Simulation summary

* Au(111) (Fm-3m)/La2O3(0001) (P-3m1) junction: r²SCAN+rVV10 (remark: this method failed a lab check: work of separation) interfacial work of separation 0.803 J/m2
* TiGe2(010) (Fddd)/FeP2(001) (Pnnm) interface, lattice match 4: r²SCAN+rVV10 with HSE06 band edges (remark: this method failed a lab check: a barrier's change between two metals on one substrate) n-type barrier height 0.830 eV, p-type barrier height 0.784 eV